Calculated properties

Pb6 S5 Se1 [#12]; GGA-PBE (remark: doubtful); directionally averaged hole effective mass (harmonic mean) 0.145 m_e
Nb2 O8 Sc1 Y1 [#3]; GGA-PBEsol (remark: doubtful); directionally averaged hole effective mass (harmonic mean) 2.357 m_e
B5 In1 N6 [#157]; GGA-PBEsol; directionally averaged hole effective mass (harmonic mean) 0.960 m_e; E_mix (ref. InN and BN, both P63mc) 280.8 meV/atom
molybdenum dibromide dioxide [#9], atomically thin sheet, 1L; vdW-DF2; directionally averaged hole effective mass (harmonic mean) 1.184 m_e
Hf2 O8 Sn1 Ti1 [#71]; GGA-PBE; directionally averaged hole effective mass (harmonic mean) 1.872 m_e
ordered In₀.₅Ga₀.₅Se [#186]; rSCAN; directionally averaged hole effective mass (harmonic mean) 0.216 m_e
Li1 S3 Se2 Y3 [#189]; LDA (remark: doubtful); directionally averaged hole effective mass (harmonic mean) 0.843 m_e
rhombohedral boron nitride, atomically thin sheet, 4L; r2SCAN+rVV10; directionally averaged hole effective mass (harmonic mean) 1.134 m_e
Al4 Bi1 La3 O12 [#229]; r²SCAN (remark: doubtful); directionally averaged hole effective mass (harmonic mean) 1.489 m_e
ScF3 [Pm-3m]; LDA (remark: doubtful); directionally averaged hole effective mass (harmonic mean) 3.389 m_e
BaNb2O6 [P-31m]; GGA-PBEsol; directionally averaged hole effective mass (harmonic mean) 1.058 m_e; frequency of the highest optical mode at Γ in the computed cell 744.7 cm^-1
Al1 Ga1 P1 Sb1 [#17]; optB86b-vdW; directionally averaged hole effective mass (harmonic mean) 0.158 m_e